First-principles data

the gas-phase dissociative ionization e⁻ + GeCl2(OMe) → GeCl(OMe)⁺ + Cl + 2 e⁻ was studied in PBE0-D3(BJ)//ωB97X-D3(BJ) (remark: not checked against measurements), where its thermochemical threshold energy at 0 K equals 11.48 eV.

A free-standing 2.35 nm thick (10-10) film of Ru in P63/mmc (20 atomic layers, both faces Ru-terminated and cut 0.78 Å above the next layer) was studied in PBEsol on rescaled r2SCAN geometries (remark: functionals differ widely on its moments), where its density of states at the Fermi level equals 0.932 states/(eV atom).

Within HISS, a potassium interstitial defect (K_i) in alpha-quartz silicon dioxide in P3221 (overall spin moment 0 μB when the defect charge is +1, 1 μB when it is 0) (remark: one charge is never the lowest (negative U); such values missed their lab check) is found to have a relaxation energy (charge +1, from the geometry of charge 0) of 3.59 eV.

a freestanding (111)-oriented HfO2 thin film 5 cation layers thick, cut from the ferroelectric orthorhombic Pca2_1 phase (polar axis along c, 4 HF adsorbed on each surface per 45 Å² cell) was studied in r2SCAN+rVV10 (remark: not checked against measurements), where its mean bond length of F bound to 1 cation (at the polarization's positive face) equals 1.97 Å, its mean Bader charge of F bound to 1 cation (at the polarization's positive face) equals -0.74 e, its mean bond length of F bound to 2 cations (at the polarization's positive face) equals 2.27 Å, its mean Bader charge of F bound to 2 cations (at the polarization's positive face) equals -0.78 e, its mean bond length of F bound to 3 cations (at the polarization's positive face) equals 2.27 Å and its mean Bader charge of F bound to 3 cations (at the polarization's positive face) equals -0.80 e.

Within DFT-r2SCAN, gold (Au) in Fm-3m (under uniaxial tension along [111], all other stress components relaxed) (remark: past the first instability in r2SCAN) is found to have a distance between the Au-Au neighbours that the load stretches most (at 18.8% tensile strain) of 3.253 Å and a distance between the Au-Au neighbours that the load stretches most (at 20% tensile strain) of 3.278 Å.

Within RPBE, a Si dangling bond (back-bonded to two Ge and one O) near the HfO2/SiO2/Si0.75Ge0.25(001) interface with Si0.75Ge0.25 strained to Si (0.4 Å into the Si0.75Ge0.25 from interface 4, the lower (001) face of Si0.75Ge0.25 against SiO2, total charge 0, reaction: among the atoms of Si-H + HCl, a step that breaks Si-H, O-H and Hf-Cl and forms Si-Cl and H-H) (remark: one path at one site in one model; the products have a lower arrangement; not checked against measurements) is found to have a reaction energy (final less initial state) of 1.02 eV.

Within harmonic transition-state theory on r2SCAN+rVV10//rev-vdW-DF2, *NiCl2 + *H → *NiCl + *HCl on the mixed Ni/Si-terminated NiSi(111) surface (remark: the same calculation in rev-vdW-DF2 missed its lab check on barriers; the saddle is only one stage's, and another may be higher; a lower minimum lies just before the saddle; DFT didn't follow the whole path) is found to have a log10 of the forward rate constant in s⁻¹ (200 °C, per site at unit coverages) of -0.5, a log10 of the forward rate constant in s⁻¹ (300 °C, per site at unit coverages) of 1.9 and a log10 of the forward rate constant in s⁻¹ (400 °C, per site at unit coverages) of 3.6.

Within DFT-r2SCAN, interstitial C near the interface of SiO2 on the polar faces of 4H-SiC (3.3 Å into the amorphous SiO2 from interface 1, the Si face, (0001), of 4H-SiC against SiO2, bonded to 1 O + 1 Si at charge +2, bonded to 1 O + 2 Si at charge -2) (remark: one site in one model; includes a wider rearrangement of the stack; the same calculation in HSE06 missed its lab check) is found to have a transition level above valence band of 4H-SiC (+1/0) of 0.14 eV and a transition level above valence band of 4H-SiC (0/-1) of 2.14 eV.

Within transition-state theory on RPBE with r2SCAN+rVV10's prefactor, a single W adatom on Cu(100) (remark: the same calculation in r2SCAN+rVV10 missed its lab check on barriers; functionals disagree on its spin; the prefactor is assumed, and may be tenfold off) is found to have a rate per path of exchange with a surface atom (25 °C) of 8400 s⁻¹, a rate per path of exchange with a surface atom (100 °C) of 420000 s⁻¹, a rate per path of exchange with a surface atom (250 °C) of 3.7e+07 s⁻¹ and a rate per path of exchange with a surface atom (400 °C) of 4.3e+08 s⁻¹.

Within optB88-vdW//rev-vdW-DF2, the reaction Cu(hfac)2* → Cu(hfac)* + hfac* on Al-terminated θ-CuAl2(001) precovered with 3.8 CH3 per nm² (1.83 nm² cell, hfac: hexafluoroacetylacetonate) (remark: the same calculation in rev-vdW-DF2 missed its lab check on clean surfaces' barriers; the surface itself rearranges; it may split as it lands; the saddle has no imaginary mode on a rigid slab; the search may have missed a lower arrangement of the layer) is found to have an activation barrier from the adsorbed reactant of 0.19 eV.

the gas-phase reaction Pb(OiPr)4 → Pb(OiPr)3 + OiPr was studied in a collision-limit estimate on PBE0-D3(BJ) (remark: not checked against measurements), where its log10 of an upper bound on the high-pressure rate constant in s⁻¹ (200 °C) equals 1.3, its log10 of an upper bound on the high-pressure rate constant in s⁻¹ (300 °C) equals 4.7 and its log10 of an upper bound on the high-pressure rate constant in s⁻¹ (400 °C) equals 7.2.

Within PBE0-D3(BJ)//ωB97X-D3(BJ), dissociative electron attachment to gas-phase CH2FI yielding F⁻ and CH2I (remark: not checked against measurements) is found to have a thermochemical threshold energy at 0 K of 1.29 eV.

the CCHCHCHCHCH ring adsorbed on N/Ti-terminated TiN(100) was studied in optB88-vdW//rev-vdW-DF2 (remark: the same calculation in rev-vdW-DF2 missed its lab check), where its formation energy (against CH4(g) and H2(g)) equals 6.39 eV.

Within r2SCAN with HSE06 band edges, gallium substituting for carbon (Ga_C) in 4H-silicon carbide (substitutional site 2b, coordination number 4 with Si ligands, mean bond length at the site 1.88 Å) (remark: this method missed its lab check) is found to have a lowest stable charge of -1 e.

Ru2CsAs2 in I4/mmm (r2SCAN-optimized geometry) was studied in r2SCAN + SOC, where its mean Fermi velocity equals 3.82 ×10⁵ m/s.

the gas-phase dissociative ionization e⁻ + SiH(NiPr2) → SiH + NiPr2⁺ (rearranged) + 2 e⁻ was studied in ωB97M-V//ωB97X-D3(BJ) (remark: not checked against measurements), where its thermochemical threshold energy at 0 K equals 9.15 eV.

the RuSi(110) surface in the CsCl structure, terminated by Ru and Si together, with adsorbed F atoms (slab area 0.97 × 10⁻¹⁴ cm² per cell) was studied in rev-vdW-DF2, where its work function (1.0 per nm²) equals 5.47 eV, its mean Bader charge per adsorbate (1.0 per nm²) equals -0.87 e, its work function (4.1 per nm²) equals 6.26 eV, its mean Bader charge per adsorbate (4.1 per nm²) equals -0.85 e, its work function (6.2 per nm²) equals 6.66 eV and its mean Bader charge per adsorbate (6.2 per nm²) equals -0.84 e.

An Al atom (bonded to 3 N at 1.85 Å; 2.1 Å from the defect's centre; 1.2 Å into the Al0.25Ga0.75N from the interface at the N face (000-1) of GaN) at an N vacancy (charge +1; 0.9 Å into the GaN from the interface at the N face (000-1) of GaN) in a stack of Al0.25Ga0.75N/GaN(0001) with the Al0.25Ga0.75N coherently strained to the substrate was studied in PBEsol ΔSCF on HSE06 geometries (remark: atoms' shifts narrowly missed their lab check; one small model of the interface; the alloy is an ordered stand-in; the frozen core made Al's shifts 12% off in test molecules), where its core-level Al 2p binding-energy shift (relative to the same atom without the defect) equals 0.77 eV, its initial-state part of the Al 2p shift (relative to the same atom without the defect) equals 1.09 eV and its final-state (screening) part of the Al 2p shift (relative to the same atom without the defect) equals -0.32 eV.

Within PBE0-D3(BJ)//ωB97X-D3(BJ), gaseous Ta(NMe2)3 (name: tris(dimethylamido)tantalum) (remark: not checked against measurements; the ion is at best metastable) is found to have an adiabatic electron affinity of -0.05 eV and an anion vertical detachment energy of 0.16 eV.

Within DFT-r2SCAN, a two-dimensional GeSe monolayer with the SnS-type lattice (structure relaxed starting from a polar configuration) (remark: not checked against measurements) is found to have a valence band maximum relative to the vacuum above of -5.145 eV and a conduction band minimum relative to the vacuum above of -3.346 eV.

Within PBE0-D3(BJ)//ωB97X-D3(BJ), the gas-phase dissociative ionization e⁻ + BMe2(SMe) → BMe(SMe) + CH3⁺ + 2 e⁻ (remark: not checked against measurements) is found to have a thermochemical threshold energy at 0 K of 14.19 eV.

the gas-phase reaction AlH2(NEtMe) → AlH3 + MeN=CHMe was studied in CCSD(T)//PBE0-D3(BJ) (remark: not checked against measurements; the saddle lies below the separated products), where its activation enthalpy at 298 K (one step) equals 145.9 kJ/mol.

Bi-doped Ge (Fd-3m, 2.0×10²⁰ cm⁻³, 0.463 at.% substitutional Bi) (non-SOC calculation, ordered array of neutral impurities, host at its undoped r2SCAN lattice constants, conduction band edge defined at L) was studied in DFT-r2SCAN (remark: the same calculation in HSE06 missed its lab check; the band edge that is followed isn't the host's outermost in this method), where its theoretical change in the band gap on doping (between the host-like band edges) equals -0.016 eV.

The reaction GaCl(g) + NH2* → NH(GaHCl)* (insertion in a surface bond) at a surface Ga atom on GaN(0001) with co-adsorbed H on surrounding sites (three out of four top-layer atoms carry H, as does an Ga next to the site, 1.05 nm² simulation cell) was studied in RPBE//r2SCAN+rVV10 (remark: not checked against measurements; the surface rearranged as it relaxed), where its activation barrier (from the adsorbed state) equals 2.87 eV, its transition-state energy (relative to the separated reactants) equals 1.69 eV and its reverse barrier equals 1.67 eV.